V_O + 2 H near the m-HfO2(001)/a-SiO2 interface, 2.0 Å into the a-SiO2 from interface 1; HSE06 hybrid DFT (remark: one site in one model; the passivant doesn't stay bonded at the defect; not checked against measurements); binding energy (positive if bound) relative to 2 free H atoms (Fermi level at the VBM of monoclinic HfO2) 9.65 eV